DFT results

harmonic transition-state theory on r2SCAN+rVV10//rev-vdW-DF2 gives the reaction AlCpCl2* → AlCpCl* + Cl* on Al/Co-terminated CoAl(110) (remark: the same calculation in rev-vdW-DF2 missed its lab check on barriers; the slab's lower magnetic state isn't used) a log10 of the forward rate constant in s⁻¹ (200 °C) of 11.9, a log10 of the forward rate constant in s⁻¹ (300 °C) of 12.0, a log10 of the forward rate constant in s⁻¹ (400 °C) of 12.1, a log10 of the backward rate constant in s⁻¹ (300 °C, per site at unit coverages) of 10.1 and a log10 of the reaction probability per collision from the gas (300 °C) of 0.0.